Simulation summary

bare a-HfO2, tetrakis(tert-butoxo)hafnium adsorbed, simulation cell cross-section 1.19 nm² by transition-state theory on ωB97M-V//r2SCAN+rVV10 (remark: not checked against measurements; crowded by its periodic images; one patch of a glass that a learned potential made) => activation energy of non-dissociative desorption at 250 °C (Arrhenius) 3.95 eV, log10 of the rate constant for non-dissociative desorption in s⁻¹ at 150 °C -23.2, log10 of the rate constant for non-dissociative desorption in s⁻¹ at 250 °C -14.2, log10 of the rate constant for non-dissociative desorption in s⁻¹ at 350 °C -8.1, log10 of the rate constant for non-dissociative desorption in s⁻¹ at 450 °C -3.7